A 2D form of Cl4 Na1 O1 Ta1 (C2/m, No. 12) (layer number N = 1) was studied in rev-vdW-DF2, where its cleaving energy equals 0.2 J/m2.
Within rVV10, a 2D form of Hf1 Se6 Ta2 (C2/m, No. 12) (layer number N = 1) is found to have a cleaving energy of 0.5 J/m2.